DFT results

According to phonons alone in r2SCAN, at 300 K, ScHfAsTe2 (R3m) has a mean free path of electrons at 300 K in r2SCAN of 7.1 nm.